DFT results

DFT (PBEsol) gives ZnAg in C2/m a ρ of 9.487 g cm⁻³, a mean nearest-neighbor separation of 2.667 Å, an a of 9.602 Å, a length of lattice vector b of 2.936 Å, a lattice constant c of 4.568 Å and a conventional unit cell angle β of 109.6 °.